1. Ba2O4Sb (space group I4/mmm): DFT (r2SCAN) daylight through a 10 nm film 98 %, width of hyperbolic range 1.43 eV, mean interband ε2 from 800 to 2500 nm 0.00
2. MnNi12Sn3 (space group P4/mmm): DFT (r2SCAN) nearest neighbours (Mn–Ni) 2.50 Å, nearest neighbours (Ni–Ni) 2.50 Å, nearest neighbours (Ni–Sn) 2.59 Å